Compound  Symmetry  Theory  Result
Na5Pb2O6  P-31m, No. 162  LDA  density of states N(E) averaged over approximately E_F ± 0.4 eV 0.124 states/eV per atom
SnMgO2  P4mm, No. 99  LDA  theoretical direct band gap 1.822 eV